4H-silicon carbide, defect pair of an interstitial O atom and Sc substituting for Si, 4H polytype, charge -1, Cs symmetry, local vibrational mode: the 2nd highest of 3, mostly of atoms other than the defect's O / r2SCAN (remark: may lie within the host's longitudinal optical band) / fractional contribution to the mode kinetic energy from a C neighbour 1.41 Å away from the O of the defect 0.71 / normalised kinetic energy distribution (KED) weight of the Si atom contributing more to the mode out of 2 nearby 0.10 / modal KE fraction (nearby Si, lower value of 2) 0.09
amorphous In-Zn oxide (In:Zn = 5:1), O atom (bonded to 2 In and 2 Zn; 3.55 Å from the defect) at an O vacancy holding two H (charge +2; as one H on metal and a hydroxyl; the missing O was bonded to 3 In; nearest metals In at 2.0 Å, In at 2.1 Å, In at 2.3 Å, Zn at 3.4 Å and In at 3.6 Å) / r2SCAN (remark: not checked against measurements; a learned potential made the glass; without the cell's charged background, about 0.2 eV higher per unit of positive charge; with the core hole its sign may differ) / initial-state O 1s core-level binding energy shift relative to the O average in the defect-free film -0.51 eV / initial-state oxygen 1s core-electron binding energy minus that of the same atom without the defect 0.17 eV
isolated Co atom adsorbed on Mo(110) covered by two pseudomorphic Pd overlayers / r2SCAN+rVV10 (remark: this method missed its lab check on metal adatoms; the added element's arrangement is assumed; one such structure, met by chance) / E_ad from the free atom, after surface incorporation or rearrangement -4.029 eV
Si–O bond scission in Si(OSiH3)2(OH)-OH, a molecular model of SiO2, via acidic hydrolysis with H3O⁺ in water, extra explicit waters: 3, etchant: 1 M, mechanism: associative / r2SCAN-D4/SMD//B3LYP-D4 (remark: this method missed its lab check; probably too high, as the hydronium must stay beside the bond) / Gibbs free energy barrier at 25 °C (largest rise from the reactants or any preceding minimum) 73.1 kJ/mol / base-10 logarithm of the per-bond Eyring rate in s⁻¹ at 25 °C and an etchant concentration of 1 mol L⁻¹ 0.0
silicon (Si), defect pair of an interstitial Cr atom and an In substitutional, net magnetization 4 μB (q = +1), 5 μB (q = 0) / DD-r2SCAN (remark: such values missed their lab check) / Franck–Condon energy E_FC in final charge state +1, from the ground-state geometry of initial charge state 0 0.08 eV / Huang–Rhys factor S for relaxation in charge state +1 from the geometry of charge state 0 4.7 / effective harmonic phonon energy of the q = +1 potential energy curve in the +1/0 configuration coordinate diagram 18 meV / Franck–Condon energy E_FC in final charge state 0, from the ground-state geometry of initial charge state +1 0.08 eV / Huang–Rhys factor S for relaxation in charge state 0 from the geometry of charge state +1 4.8 / effective harmonic phonon energy of the q = 0 potential energy curve in the +1/0 configuration coordinate diagram 17 meV
vapor-phase conversion of ScCl3 and GeH4 into ScHCl2 and GeH3Cl by exchange of ligands / PBE0-D3(BJ)//ωB97X-D3(BJ) (remark: not checked against measurements) / molar reaction enthalpy Δ_rH at T = 298 K 155.7 kJ/mol
amorphous Ga-Zn oxide (Ga:Zn = 2:1), O atom (bonded to 2 Ga and 1 Zn; 3.07 Å from the defect) at interstitial H (charge +1; as a hydroxyl; nearest metals Ga at 2.4 Å, Ga at 2.6 Å, Zn at 2.6 Å, Ga at 2.6 Å and Zn at 3.2 Å) / r2SCAN (remark: not checked against measurements; a learned potential made the glass; without the cell's charged background, about 0.2 eV higher per unit of positive charge; with the core hole its sign may differ) / initial-state O 1s core-level binding energy shift relative to the O average in the defect-free film -0.15 eV / initial-state oxygen 1s core-electron binding energy minus that of the same atom without the defect 0.06 eV
aluminum nitride (AlN), defect pair of Sc substituting for Al and Li substituting for Al, charge -1, spin 1/2, about Cs symmetry, nucleus: Al with 4 N at 1.88 to 1.91 Å, 2.92 Å from the atom with the most spin / r2SCAN on HSE06 geometries / ²⁷Al nuclear quadrupole coupling constant (NQCC) 1.93 MHz / Voronoi spin population of the atom -0.002 electrons
bare Al(111), band of the antisymmetric C-H stretch of CH3 bonded to Si (4 modes per cell) at the reacting site after the step SiMe3* → SiMe2* + Me* (earlier: SiMe3(NMe2) dissociates at its bond to NMe2), 1.1 nm² cell / rev-vdW-DF2 (remark: the product may have lower forms) / average bond length for the stretching mode 1.104 angstrom
(0001) surface of β-Si3N4 terminated by NH2 (6.0 nm⁻²) and NH (6.0 nm⁻²), etch step (*N)2(*NH)SiF + HF(g) + H2O(g) → (*N)2SiF2···*NH2 + H2O(g) (HF adding across the Si-N back bond (to *NH), with H2O as the proton's relay; biaxially strained by -2%), cell area 1.44 nm² / rev-vdW-DF2//r2SCAN+rVV10 (remark: not checked against measurements; other bonds change too) / reaction energy from separated reactants to separated products 0.24 eV / adsorbed product complex energy with respect to the isolated reactants -0.18 eV / desorption energy of the gas-phase product 0.42 eV
a Si vacancy with added 2 H near the interface of HfO2 on Si(001), 3.1 Å into the Si from interface 1, the upper (001) face of Si against HfO2 / HSE06 (remark: one site in one model; includes a wider rearrangement of the stack; its rebonding leaves an atom further out short of a bond; not checked against measurements) / binding energy (positive if bound) relative to 2 separate atoms of interstitial H 7.9 Å into the Si (Fermi level at mid-gap of Si) 3.70 eV
TiCpCl3 adsorbed on Al-terminated γ-TiAl(110) precovered with 3.7 CH3CH(CH2)CH3 per nm², supercell area of 1.37 nm² / RPBE//rev-vdW-DF2 (remark: the same calculation in rev-vdW-DF2 missed its lab check on clean surfaces; the surface itself rearranges; may include the slab's own magnetism; may include a further rebuilding of the surface; it binds differently on the clean surface) / shift in adsorption energy vs. the clean surface (positive if weaker) 0.64 eV
amorphous InGaZnO4 with 6.9 OH per nm², C atom (in a molecule with no bond to the surface; bonded to O and Mo; one of 6 alike) of intact adsorbed Mo(CO)6, coverage 0.86 per nm² / r2SCAN ΔSCF on r2SCAN+rVV10 geometries (remark: its lab check passed, but had no case like this; one small patch, and a learned potential made the glass; the surface is metastable, as it has a lower form) / C 1s core ionization energy (relative to the vacuum level of the surface with no adsorbate, calibrated using one experimental peak) 292.21 eV
amorphous indium gallium zinc oxide with an atomic ratio of In:Ga:Zn = 1:4:1, Ga atom (neighbours O at 1.84, 1.85, 1.90, 1.94 and 2.03 Å; nearest metal Zn at 2.98 Å; 2.53 Å from the defect) at interstitial H (charge +1; as a hydroxyl; nearest metals Zn at 2.4 Å, Ga at 2.5 Å, Ga at 2.5 Å, In at 2.7 Å and In at 2.8 Å) / HSE06 on r2SCAN geometries (remark: such values missed their lab check; a learned potential made the glass) / nuclear quadrupole coupling constant C_Q of ⁷¹Ga 17.3 MHz / η (EFG) 0.21
CF2 on F-passivated α-Al2O3(1-102) with 8.2 terminal and 8.2 bridging F per nm², molecularly adsorbed at 0.82 per nm² / HSE06-D3//r2SCAN+rVV10 (remark: not checked against measurements; the surface is metastable, as it has a lower form; a bond of the surface opens) / adsorption energy (negative if bound) -1.48 eV
Zn/W-codoped ZrO2 in the antipolar Pbca phase, 6.25 cation% Zn and 6.25 cation% W, σ = 0, single SQS configuration, Zr28Zn2W2O64 / PBEsol (remark: not checked against measurements) / energy relative to the polar orthorhombic Pca2_1 phase -3.7 meV per formula unit
wurtzite GaN (space group P63mc), Li on Ga's site next to Zn on Ga's site, charge -1, spin 1, about Cs symmetry, nucleus: Ga with 4 N at 1.92 to 1.95 Å, 1.95 Å from the atom with the most spin / PBEsol on HSE06 geometries / ⁶⁹Ga quadrupolar coupling constant C_Q 8.08 MHz / Voronoi spin population of the atom 0.000 electrons
vacuum-separated Hf0.5Zr0.5O2 (111) slab containing 6 cation planes and constructed from the non-centrosymmetric orthorhombic structure (space group Pca2_1), polar axis c, Hf and Zr in alternate planes, with 1 × (OH⁻ added on the positive face and H⁺ added on the negative face), doped with 2 Y for Hf and 1 O vacancy per 45 Å² cell, dopants in the outermost cation layer at the polarization's negative face / PBEsol on r2SCAN+rVV10 geometries (remark: the same calculation in r2SCAN+rVV10 missed its lab check; includes a lasting rearrangement of the host; the doped film is only metastable with the dopants in the middle) / segregation energy relative to the middle of the film (negative = favorable) -0.730 eV per Y
initially bare monoclinic WO3(001), after replacing 2.8 O per nm² by 2 Cl each, 1.08 nm² cell / r2SCAN+rVV10 / number of severed backbonds in the slab cell 0
tetragonal (P42/nmc) ZrO2 co-doped with 6.25 at.% Sr and 12.5 at.% Ta (cation basis), σ = 0, single SQS configuration, Zr26Ta4Sr2O64 / r2SCAN+rVV10 (remark: not checked against measurements; the tetragonal cell is distorted, and is tetragonal only on average; the atoms moved further after the cell was relaxed, which leaves some stress) / shortest cell edge in the pseudocubic setting 5.096 angstrom / b_pc (a_pc ≤ b_pc ≤ c_pc) 5.114 angstrom / longest pseudocubic lattice constant 5.303 angstrom
one B atom on free-standing pristine monolayer 1H-WS2, at the transition state for passing through / HSE06-D3(BJ) on r2SCAN+rVV10 geometries (remark: bonds of the sheet break open) / net magnetic moment 1 Bohr magnetons / theoretical occupied–unoccupied gap at the Brillouin-zone centre (81-atom periodic sheet) 0.82 eV
vacuum-separated Hf0.5Zr0.5O2 (101) slab containing 8 cation planes and constructed from the non-centrosymmetric orthorhombic structure (space group Pca2_1), slab with 3 additional O per side in a 37 Å² cell forming surface peroxide, c as the polar axis, Hf planes alternating with Zr planes / r2SCAN+rVV10 (remark: not checked against measurements) / cation layer 7 effective coordination number (layers numbered from the +P face) 6.5 / cation layer 8 effective coordination number (layers numbered from the +P face) 6.9
the gas-phase protolysis ZrH2F2 + H2 → ZrH3F + HF / CCSD(T)//ωB97X-D3(BJ) (remark: the same calculation in ωB97M-V missed its lab check on transition metals' reaction enthalpies) / molar reaction enthalpy Δ_rH at T = 298 K 231.5 kJ/mol
Ni3Si (space group Pm-3m), I migration by the interstitial mechanism, at rest I takes a site of Si and pushes that atom out, at the highest saddle for diffusion in three dimensions, I next to 8 Ni and 2 Si, host Ni displaced off the lattice sites / r2SCAN / smallest ħω of the three localized I modes in a rigid host lattice 21 meV / ħω_2 of I in the frozen host (ω_1 ≤ ω_2 ≤ ω_3) 25 meV / highest I vibrational frequency ħω in the rigid-lattice approximation 30 meV
a bilayer of PtSSe (S-Pt-Se from the bottom) on GaS in AbbA CaB stacking, sites lettered from the bottom, anions in capitals, strained to a common lattice / r2SCAN+rVV10 (remark: not checked against measurements) / total-energy difference E_tot − E_tot(AbbA BcA) 2.56 meV per unit cell / interlayer distance between facing atomic planes 3.055 angstrom / electrostatic potential step Δφ across the slab (vacuum above minus below) 620.2 mV / interlayer C-mode frequency (rigid-layer approximation) 16.6 cm-1 / rigid-layer breathing mode frequency 28.9 cm-1 / interlayer electron transfer (bottom to top) 3.04 ×10¹² cm⁻²
quartz-type germanium dioxide, interstitial K atom / r2SCAN / QTAIM charge of the K atom with the defect in the +1 charge state 0.83 e
thermal ALD of Rh on Rh(211) from Rh(MeCp)(chd), then H2O, doses: 10 Pa for 2 s then 100 Pa for 10 s, with 5 s purges, chd: 1,3-cyclohexadiene / a mean-field microkinetic model on r2SCAN+rVV10//rev-vdW-DF2 (worse than guessing on published processes) (remark: this model missed its lab check; every site acts as a step edge in the model; the precursor already loosens a ligand as it lands; the model has no sink for the precursor's carbon, so any that stays limits growth; the slab's lower magnetic state isn't used; no growth of Rh, with solid C favoured; that may be false, as this functional puts deposition too far uphill) / net GPC (Rh, 100 °C) 0.00 atoms/nm² / net GPC (Rh, 200 °C) 0.10 atoms/nm²
an extra W atom in amorphous TiO2, charge +4, mean over cells' lowest sites / r2SCAN (remark: this method missed its lab check; a learned potential made the glass; charge or spin leaves the guest in some cells) / shortest W–X distance (X = any atom) 1.87 angstrom
gaseous Cu(acac)(OH2), name: (acetylacetonato)(aqua)copper / binary-encounter-Bethe (BEB) theory on Hartree-Fock orbitals with an ωB97M-V threshold (remark: not checked against measurements; its ionization threshold is unsure) / electron-impact ionisation rate coefficient for Maxwellian electrons at kT = 2 eV 5.8e-16 m³/s / electron-impact ionisation rate coefficient for Maxwellian electrons at kT = 3 eV 3.7e-15 m³/s
TiTaN2 (space group I4_1/amd, No. 141), Ag diffusing by the vacancy mechanism, ordered alloy, substitutional on the N site, paired with a N vacancy / PBEsol on r2SCAN geometries (remark: not checked against measurements) / vacancy–solute binding energy, positive for attraction 0.78 eV
bare Ta(110), ordered monolayer of the thiol C6HF5S (R-SH → RS* + ½ H2, R = pentafluorophenyl), 3.26 molecules per nm², 2 per cell / rev-vdW-DF2 (remark: this kind of calculation missed its lab check; a ring has leant over, and binds through its carbons) / adlayer thickness from the outermost atom of the uncoated surface to that of the adsorbates, disregarding hydrogen 5.7 angstrom
the first transition state in the aqueous cleavage of the Ti-N bond of Ti(OOH)(OH)2-NHTi(OH)3 (a cluster model of titanium nitride in peroxide) by HF, 3 further explicit waters, etchant at 1 mol/L, a path on which the metal first binds the new group; at this point: Ti-F forms / ωB97M-V/SMD//B3LYP-D4 / Ti-N WBO (bond to leaving group) 0.54 / q_IAO(central Ti) 1.47 e / IAO atomic charge on the departing N atom -0.93 e / Wiberg index of the developing Ti···F bond 0.08